Calculated properties

PBEsol gives a neutral Al-site vacancy (4-fold site) in a sheet of CuAl₂S₄ (pure-element reservoirs, 28-atom supercell) a formation energy E_f of 2.82 eV.

PBEsol predicts that a neutral O-site vacancy (next to 6 Sr) in BaSr₂O₃ (space group P3̄m1) (pure-element reservoirs, 24-atom supercell) has a formation energy E_f of 6.30 eV.

PBE+D3(BJ) predicts that a neutral Sb-site vacancy (5-fold site) in antimony(III) selenide (Sb₂Se₃) (space group Pnma) (in the antimony-rich limit, using a cell of 40 atoms) has a formation energy E_f of 2.83 eV.

PET-OMat-S+D3(BJ) (machine-learned potential) predicts that a neutral Al vacancy in SbAlSe3 (space group P3m1) (35-atom cell, from the pure elements) has a formation energy E_f of 1.75 eV.

PBE predicts that a neutral F interstitial in 2H-SiC (space group P63mc) (48-atom cell, Si-rich) (remark: doubtful: it includes the strain energy of another functional's geometry) has a formation energy E_f of 2.31 eV.

PBEsol predicts that neutral Si on the Li site (13-fold site) in Li₂Si (space group R3̄m) (in the silicon-rich limit, using a cell of 24 atoms) has a formation energy E_f of 0.39 eV.

r2SCAN predicts that a neutral Sc-site vacancy (site 1 of 2) in Sc₂InGaO₆ (space group R3) (pure-element reservoirs, 40-atom supercell) has a formation energy E_f of 14.08 eV.

r2SCAN predicts that neutral Ga on the Sb site in cubic gallium(III) antimonide (in the antimony-rich limit, using a cell of 32 atoms) (remark: doubtful: it includes the strain energy of another functional's geometry) has a formation energy E_f of 1.54 eV.